First-principles data

compound & system & theory & remark & segregation energy from the seventh atomic layer to the third atomic layer (negative if favourable) [eV] & segregation energy from the seventh atomic layer to the fifth atomic layer (negative if favourable) [eV] \\
\hline
clean InP(001)-2×4 with mixed dimers & neutral N atom on P's site, 2.77 nm² cell & ωB97M-V//r2SCAN+rVV10 & r2SCAN+rVV10 missed its lab check & -0.33 & -0.20 \\